DFT results

When V3Cu2 (I4/mmm, No. 139) is calculated with r2SCAN+SOC, the volume per atom is 12.5 Å3/atom.
We ran DFT (PBEsol) on Ba2Bi2O5 (Ima2, No. 46) and found that its volume per atom is 19.1 Å3/atom.
When Pb3S2Se (C2/c, No. 15) (ε_biax = -0.8% in the (001) plane) is calculated with r2SCAN meta-GGA, the volume per atom is 27.4 Å3/atom.
We ran DFT (PBEsol) on ScAlN2 (R3m) (+1% biaxial strain in the (0001) plane) and found that its volume per atom is 12.5 Å3/atom.
When CaRu2S2O4 (C2, No. 5) is calculated with DFT (PBEsol) (remark: doubtful), the volume per atom is 14.6 Å3/atom.
When Ga6P2As3Sb (P-4m2) (+1% biaxial strain in the (001) plane) is calculated with DFT (PBEsol), the volume per atom is 22.9 Å3/atom.
When ordered Ba0.5Sr0.5Ca2LaNi (I4/mmm, No. 139) is calculated with r2SCAN meta-GGA, the volume per atom is 36.8 Å3/atom.
When MgTiCuZn (F-43m, No. 216) is calculated with DFT (PBEsol), the volume per atom is 14.8 Å3/atom.
When LuAgSe2 (P2/m, No. 10) is calculated with DFT (PBEsol), the volume per atom is 24.3 Å3/atom.
We ran PET-MAD-S 1.6 (machine-learned potential) on Sc3As2S (Immm, No. 71) (ε_biax = -1% in the (100) plane) and found that its volume per atom is 19.3 Å3/atom.
We ran rMS-RPBEl on AuAlS2 (C2/c, No. 15) and found that its volume per atom is 19.3 Å3/atom.
When Ti2TaPb (P4/mmm, No. 123) is calculated with PET-OMAD-S (machine-learned potential), the volume per atom is 18.3 Å3/atom.